DFT results

| Crystal | System | Method | Remark | Result |
|---|---|---|---|---|
| the reaction CNH2* → CNH* + H* on Ni-terminated δ-Ni2Si(100) (axes b < a < c) | - | rev-vdW-DF2 | this method missed its lab check | barrier height from the adsorbed reactant to the transition state 1.09 eV |
| reaction Ti(NH3)CpCl3* → Ti(HCl)(NH2)CpCl2* on N/Ti-terminated TiN(100) | - | RPBE//rev-vdW-DF2 | probably too high; only an estimate, as no saddle converged | barrier height from the adsorbed reactant to the transition state 2.46 eV |
| reaction Ni(iPr-dad)* → Ni* + iPr-dad* on Ni(111) | iPr-dad: 1,4-diisopropyl-1,4-diazabutadiene | optB88-vdW//rev-vdW-DF2 | the same calculation in rev-vdW-DF2 missed its lab check | barrier height from the adsorbed reactant to the transition state 0.78 eV |
| reaction MoHCp2* → MoCp2* + H* on Mo(321) | - | optB88-vdW//rev-vdW-DF2 | the same calculation in rev-vdW-DF2 missed its lab check | barrier height from the adsorbed reactant to the transition state 0.04 eV |
| Al(CH3)Br2* → AlBr2* + CH3* step on the Al-terminated (110) facet of γ-TiAl | - | r²SCAN+rVV10//rev-vdW-DF2 | the same calculation in rev-vdW-DF2 missed its lab check; the slab's lower magnetic state isn't used | barrier height from the adsorbed reactant to the transition state 0.32 eV; ETS − E(gas-phase reactant) -1.61 eV |
| the reaction CNH* → CN* + H* on Al-terminated θ-CuAl2(001) | - | rev-vdW-DF2 | this method missed its lab check; the surface itself rearranges | barrier height from the adsorbed reactant to the transition state 1.01 eV |
| splitting of SiCl2OH* into SiCl2* and OH* on the Mo3Si(110) surface with silicon as the outermost layer | - | RPBE//rev-vdW-DF2 | - | barrier height from the adsorbed reactant to the transition state 0.66 eV |
| the reaction Co(acac)2* → Co(CH3C(O)CHC(CH2)O)(acac)* + H* on Co/Si-terminated CoSi(100) | acac: acetylacetonate | optB88-vdW//rev-vdW-DF2 | the same calculation in rev-vdW-DF2 missed its lab check | barrier height from the adsorbed reactant to the transition state 0.72 eV; ETS − E(gas-phase reactant) -2.31 eV |
| I loss from SiHI2* to give SiHI* and I* on the Si-terminated (10-11) facet of hexagonal-phase MoSi2 | - | r²SCAN+rVV10//rev-vdW-DF2 | the same calculation in rev-vdW-DF2 missed its lab check; the surface itself rearranges; an adsorbate has partly split | barrier height from the adsorbed reactant to the transition state 0.20 eV |
| reaction cyclo[CH2CH2CHCHCH]* → CpH* + H* on Si-terminated PtSi(011) (axes b < a < c) | - | optB88-vdW//rev-vdW-DF2 | the same calculation in rev-vdW-DF2 missed its lab check | barrier height from the adsorbed reactant to the transition state 0.90 eV |
| loss of one H atom from adsorbed AlH(CH3)2 to the Al/Rh-terminated RhAl(110) surface, leaving Al(CH3)2* and H* | - | rev-vdW-DF2 | this method missed its lab check; a bond is so stretched that an adsorbate may be little more than its pieces | barrier height from the adsorbed reactant to the transition state 0.05 eV |
| reaction SiH2Br* → SiH2* + Br* on Si-terminated ZrSi2(021) (axes c < a < b) | - | optB88-vdW//rev-vdW-DF2 | the same calculation in rev-vdW-DF2 missed its lab check | barrier height from the adsorbed reactant to the transition state 0.47 eV |
| SiH2N(C(CH3)(NCH3))(CH3)* → Me-amd* + SiH2* on the Ni/Si-terminated NiSi(111) surface | Me-amd: N,N'-dimethylacetamidinate | RPBE//rev-vdW-DF2 | - | barrier height from the adsorbed reactant to the transition state 0.61 eV |
| loss of one O atom from adsorbed CH3C(CH3)O to the surface, forming CH3CCH3* and O*, on Si-terminated TiSi2 (C54) (111) | - | RPBE//rev-vdW-DF2 | - | barrier height from the adsorbed reactant to the transition state 0.60 eV; ETS − E(gas-phase reactant) 0.49 eV |
| elementary step cyclo-CH(SiH)CHCHCHCH* → (Cp)* + SiH* on the Si termination of MnP-type RhSi(011) (lattice parameters b < a < c) | - | r²SCAN+rVV10//rev-vdW-DF2 | the same calculation in rev-vdW-DF2 missed its lab check | barrier height from the adsorbed reactant to the transition state 0.69 eV |
| the reaction BO* → B* + O* on Al/Ni-terminated NiAl(110) | - | optB88-vdW//rev-vdW-DF2 | the same calculation in rev-vdW-DF2 missed its lab check; the barrier may be too low, as DFT didn't follow the whole path | barrier height from the adsorbed reactant to the transition state 1.40 eV |
| reaction AlH2(dmap)* → AlH2* + dmap* on Cu(111) | dmap: 1-dimethylamino-2-propoxide | rev-vdW-DF2 | this method missed its lab check; only an estimate, as no saddle converged; further bonds break past the saddle | barrier height from the adsorbed reactant to the transition state 2.02 eV; ETS − E(gas-phase reactant) 0.38 eV |
| CH2CH(ads) → CH2C(ads) + H(ads) on Si-terminated TaSi2(10-12) | - | rev-vdW-DF2 | this method missed its lab check | barrier height from the adsorbed reactant to the transition state 0.77 eV |
| splitting of adsorbed cyclo[CH(SiH2)CHCHCHCH] into adsorbed Cp and adsorbed SiH2 on the Si-terminated (111) facet of NiSi2 | - | RPBE//rev-vdW-DF2 | - | barrier height from the adsorbed reactant to the transition state 1.11 eV |
| the reaction Ir(CH3NC(CH3)NCH2)(CO)2* → Ir(CO)2* + CH3NC(CH3)NCH2* on Al/Ir-terminated IrAl(110) | - | optB88-vdW//rev-vdW-DF2 | the same calculation in rev-vdW-DF2 missed its lab check | barrier height from the adsorbed reactant to the transition state 0.45 eV |
| splitting of adsorbed BHN(C(CH3)(NCH3))(CH3) into surface-bound BH and N,N'-dimethylacetamidinate fragments on the (111) face of rhodium | Me-amd: N,N'-dimethylacetamidinate | r²SCAN+rVV10//rev-vdW-DF2 | the same calculation in rev-vdW-DF2 missed its lab check; only an estimate, as no saddle converged; the slab's lower magnetic state isn't used | barrier height from the adsorbed reactant to the transition state 0.85 eV |
| the reaction CH3CO* → CH2CO* + H* on Si-terminated IrSi(011) (axes b < a < c) | - | rev-vdW-DF2 | this method missed its lab check | barrier height from the adsorbed reactant to the transition state 1.09 eV |
| splitting of CHCHC* into co-products CHC* and CH* on the (10-11) face of ruthenium | - | optB88-vdW//rev-vdW-DF2 | the same calculation in rev-vdW-DF2 missed its lab check | barrier height from the adsorbed reactant to the transition state 0.59 eV |
| CH3OH* dissociation to CH3* + OH* on β-Mo2N(001) (Mo/N termination) | - | optB88-vdW//rev-vdW-DF2 | the same calculation in rev-vdW-DF2 missed its lab check | barrier height from the adsorbed reactant to the transition state 1.26 eV; ETS − E(gas-phase reactant) 0.23 eV |
| reaction EtCpH* → (EtCp)* + H* on Ru/Si-terminated CsCl-type RuSi(110) | EtCpH: 1-ethylcyclopentadiene | optB88-vdW//rev-vdW-DF2 | the same calculation in rev-vdW-DF2 missed its lab check | barrier height from the adsorbed reactant to the transition state 0.89 eV; ETS − E(gas-phase reactant) -0.45 eV |
| WO2F2* → WO2F* + F* on W(110) | - | r²SCAN+rVV10//rev-vdW-DF2 | the same calculation in rev-vdW-DF2 missed its lab check | barrier height from the adsorbed reactant to the transition state 0.87 eV; ETS − E(gas-phase reactant) -3.47 eV |
| CH3CH2CH(ads) → CH3CH2C(ads) + H(ads) on Al-terminated RuAl(100) | - | RPBE//rev-vdW-DF2 | - | barrier height from the adsorbed reactant to the transition state 1.68 eV |
| reaction Al(EtCp)Cl2* → AlCl2* + (EtCp)* on Al/Co-terminated CoAl(110) | - | r²SCAN+rVV10//rev-vdW-DF2 | the same calculation in rev-vdW-DF2 missed its lab check; the energy of spin polarization is rev-vdW-DF2's; the program warned about an electronic state; the slab's lower magnetic state isn't used | barrier height from the adsorbed reactant to the transition state 0.69 eV; ETS − E(gas-phase reactant) -2.99 eV |
| Al(C2H5)Br2(ads) → AlBr2(ads) + C2H5(ads) on mixed-terminated (Al/Sc) Al3Sc(111) | - | optB88-vdW//rev-vdW-DF2 | the same calculation in rev-vdW-DF2 missed its lab check | barrier height from the adsorbed reactant to the transition state 1.02 eV; ETS − E(gas-phase reactant) -1.07 eV |
| CH2CO* → CHCO* + H* on Pt(111) | - | optB88-vdW//rev-vdW-DF2 | the same calculation in rev-vdW-DF2 missed its lab check | barrier height from the adsorbed reactant to the transition state 0.83 eV; ETS − E(gas-phase reactant) -1.00 eV |
| CH2OH(ads) → CHOH(ads) + H(ads) on Al-terminated Al3Ta(110) | - | rev-vdW-DF2 | this method missed its lab check | barrier height from the adsorbed reactant to the transition state 1.55 eV |